Calculated properties

Ga3Ni2 [P-3m1] by GGA-PBE => density of states N(E) averaged over approximately E_F ± 0.2 eV 0.294 states/eV per atom
Cd2PbS3 [I-4m2], lattice parameters set to Cd2HgS3 values by r²SCAN+rVV10 => calculated direct band gap 1.485 eV
TaSiC2 [R-3m] by r²SCAN => density of states N(E) averaged over approximately E_F ± 0.2 eV 0.242 states/eV per atom, Fermi-surface average of v_F 7.005 10⁵ m/s, intraband plasma frequency ω_p (isotropic average) 5.885 eV, unscreened plasma energy in the basal plane 5.636 eV, Drude plasma frequency for light polarized along c 6.353 eV, ρ_0λ averaged over transport directions 10.68 10⁻¹⁶ Ω m²
AlInSb2 [P-4m2], lattice parameters set to GaAlSb2 values by HSE => calculated direct band gap 1.707 eV
alpha-quartz O2Si [P3121], -1% isotropic strain within the (0001) plane by PET-OMat-S (machine-learned potential) => energy difference ΔE with respect to the unstrained lattice 0.797 meV per atom, mean biaxial stress (tension positive) -0.981 GPa
In2NP [P3m1] by GGA-PBEsol => E_f 0.06 eV atom⁻¹
Ti2RuAl [P4/mmm] by GGA-PBEsol => compression modulus 161 GPa
N2SiZn [P3m1] by GW (G0W0 from PBE) => calculated direct band gap 2.026 eV